## In3BAs4 (Pm)
GGA-PBE results
first-shell ⟨d⟩ at the As site: 2.488 Å

## Ga2AlBAs4 (Cm)
r²SCAN results
remark: doubtful: the result may have an error that comes from the set-up or the analysis
first-shell ⟨d⟩ at the As site: 2.332 Å

## AlB3As4 (C2/m)
rVV10 results
first-shell ⟨d⟩ at the As site: 2.019 Å

## As4S3Te3 (C2/m)
PBE+D3(BJ) results
remark: doubtful: the result may have an error that comes from the set-up or the analysis
first-shell ⟨d⟩ at the As site: 2.669 Å

## In2AlGaAs4 (Pm)
GGA-PBE results
first-shell ⟨d⟩ at the As site: 2.570 Å